DFT results

CuAl2, (010)-oriented film, ~8 Å thick ({110} of the parent cubic lattice), outermost Cu replaced by Ru; LDA; theoretical bandgap: 0.00 eV
Pt2Mg5 (#15), (0 0 1) surface, 11.2 Å slab; r2SCAN+D3(BJ)+SOC; theoretical bandgap: 0.00 eV
NbTaZnN4 (#74); SCAN0; theoretical bandgap: 1.74 eV
CuAuPd4, (110)-oriented film, thickness ≈ 12 Å; HSE06; theoretical bandgap: 0.00 eV
ScI3 (#148), ultrathin sheet, 3L; vdW-DF2; theoretical bandgap: 2.07 eV
Hf6C3O2 (#12); LDA; theoretical bandgap: 0.00 eV
SnPbSSe (#8), (0 1 0) surface, 8.5 Å slab; LDA; theoretical bandgap: 0.96 eV
SnNiPd, (010)-oriented film, slab thickness of about 9 Å, indexed in the ordered cell, Pd atoms nearest the surface replaced with Ag; HSE06; theoretical bandgap: 0.00 eV
Sr2Ba2SiGe (#115); r2SCAN-L; theoretical bandgap: 0.25 eV
Pd2MgAs (#62), (0 0 1) surface, 14.0 Å slab; r2SCAN; theoretical bandgap: 0.00 eV
Sn3IrLa, (100)-oriented film, slab thickness of about 10 Å, indexed in the ordered cell, Sn atoms nearest the surface replaced with Ge; HSE12; theoretical bandgap: 0.00 eV
Ag2In2Sn (P4/mbm); PBEsol+D3(BJ); theoretical bandgap: 0.00 eV
MgAg8Sn2 (C2/m), (110) surface, 11.8 Å film; r2SCAN+rVV10; theoretical bandgap: 0.00 eV
NiLa2 (#12), (1 1 0) surface, 14.0 Å slab; HISS; theoretical bandgap: 0.00 eV
Y3Sc7 (C2/m), (010) surface, 9.4 Å film; HISS; theoretical bandgap: 0.00 eV
Cs3K2LiBi2 (R-3m); DD-r2SCANH; theoretical bandgap: 1.48 eV
MgBaH4 (#63), (1 1 0) surface, 3.9 Å slab; HISS; theoretical bandgap: 4.29 eV
Y8TeSeS8 (#2); PBEsol; theoretical bandgap: 0.00 eV
LaH2Br (#12); HSE06+D3; theoretical bandgap: 3.19 eV
InCsBr2 (#15), (0 0 1) surface, 13.3 Å slab; HSE06; theoretical bandgap: 3.20 eV
WMo3Se6S2 (#8); GW (G0W0@r2SCAN); theoretical bandgap: 1.25 eV
Sc2YTe4, (001)-oriented film, slab thickness of about 13 Å, indexed in the ordered cell, Te atoms nearest the surface replaced with S; HSE06; theoretical bandgap: 0.00 eV
Ag5Sn, (010) film, about 9 Å thick ({110} on the underlying cubic axes); r2SCAN; theoretical bandgap: 0.00 eV
Y4ScSiTe5 (C2/m); HSE06; theoretical bandgap: 0.00 eV